rhombohedral Al<sub>4</sub>In<sub>4</sub>PAs<sub>7</sub> (R3m) was studied in r²SCAN, where its CBM effective mass equals 0.08 m_0. Within PBEsol, ScAlNb2O8 (P2) is found to have a CBM effective mass of 2.56 m_0.